## cubic GeMgRh2 in Fm-3m
r2SCAN meta-GGA results
mean atoms-in-molecules (AIM) basin volume for Mg: 4.8 Å3
mean atoms-in-molecules (AIM) basin volume for Rh: 18.4 Å3
mean atoms-in-molecules (AIM) basin volume for Ge: 13.8 Å3

## tetragonal Au4GaSi3Sr2 in P-4m2
r2SCAN meta-GGA results
mean atoms-in-molecules (AIM) basin volume for Sr: 17.9 Å3
mean atoms-in-molecules (AIM) basin volume for Au: 25.0 Å3
mean atoms-in-molecules (AIM) basin volume for Ga: 16.0 Å3
mean atoms-in-molecules (AIM) basin volume for Si: 16.7 Å3